{"compound": "Sb2Sn3", "space_group": "Pn-3m", "system": "+2% biaxial strain in the (001) plane", "method": "DFT-r2SCAN", "computed E_gap [eV]": 0.00, "experiment": "unstrained Sb2Sn3 (phase not stated): band gap = 0 eV (a metal, no gap)"}